Ta3Ti5N4 (P4mm, no. 99), Cl_N (site 4 of 4), substitution level 1/16 by DFT-HSE06 → density of electronic states g(E) within roughly 0.4 eV on either side of the Fermi level 0.474 states/eV per atom
Sn3Y10As3 (P-62m, no. 189) by HISS → density of electronic states g(E) within roughly 0.4 eV on either side of the Fermi level 0.513 states/eV per atom
Sc5PtPd2 (Fmmm), neutral Pd vacancy, 32-atom cell by r²SCAN+D3(BJ) → density of electronic states g(E) within roughly 0.4 eV on either side of the Fermi level 1.056 states/eV per atom
NiCo2 (I41/amd, no. 141) by PBEsol+SOC → density of electronic states g(E) within roughly 0.4 eV on either side of the Fermi level 1.113 states/eV per atom, highest spin moment of any atom 1.662 Bohr magnetons, highest atom-resolved orbital moment mL in absolute value 0.072 Bohr magnetons
Ge2Si5C (Amm2, no. 38), neutral H_i, 32-atom host supercell by DFT-PBEsol → density of electronic states g(E) within roughly 0.4 eV on either side of the Fermi level 0.165 states/eV per atom
ZrTi2TaGe2 (P4mm) by DFT-HSE06 → density of electronic states g(E) within roughly 0.4 eV on either side of the Fermi level 0.538 states/eV per atom
InPd2Yb2 (P4/mbm, no. 127), neutral Va_Yb, 40-atom host supercell by DFT-PBEsol (remark: doubtful: the average over energy may be far from the value at the Fermi level itself, and can even change the other way) → density of electronic states g(E) within roughly 0.4 eV on either side of the Fermi level 5.013 states/eV per atom
L12 InAg3, Lu_Ag, substitution level 1/24 by DFT-PBEsol (remark: doubtful) → density of electronic states g(E) within roughly 0.4 eV on either side of the Fermi level 0.326 states/eV per atom
Cu7P (Fm-3m, no. 225), neutral P_Cu (next to 12 Cu), 32-atom host supercell by WC → density of electronic states g(E) within roughly 0.4 eV on either side of the Fermi level 0.279 states/eV per atom
Si4C (C2/m, no. 12), neutral Va_Si (site 3 of 4), 30-atom host supercell by WC → density of electronic states g(E) within roughly 0.4 eV on either side of the Fermi level 0.203 states/eV per atom
Fe13Ge3 (Pm-3m), Mn substituting for Ge, 1 in 6 by DFT-r2SCAN → density of electronic states g(E) within roughly 0.4 eV on either side of the Fermi level 0.648 states/eV per atom, spin polarisation near the Fermi level -31.80 %, total magnetic moment per cell 65.41 Bohr magnetons, highest spin moment of any atom 2.737 Bohr magnetons
NaMo6Se8 (R-3), P substituting for Se (next to 4 Mo), 1 in 16 by HSEsol → density of electronic states g(E) within roughly 0.4 eV on either side of the Fermi level 0.301 states/eV per atom
Pd2Nb (Immm, no. 71) by DFT-r2SCAN → density of electronic states g(E) within roughly 0.4 eV on either side of the Fermi level 0.602 states/eV per atom
In4HfMg3 (C2/m, no. 12), Zn_Mg (next to 4 Hf and 8 In), substitution level 1/12 by DFT-PBEsol → density of electronic states g(E) within roughly 0.4 eV on either side of the Fermi level 0.468 states/eV per atom
W2NbTa (Pmmm, no. 47) by DFT-PBEsol → density of electronic states g(E) within roughly 0.4 eV on either side of the Fermi level 0.723 states/eV per atom
Ni4La2GeSb3 (P-4m2, no. 115), Si_Sb (4-fold site), substitution level 1/12 by DFT-r2SCAN → density of electronic states g(E) within roughly 0.4 eV on either side of the Fermi level 0.513 states/eV per atom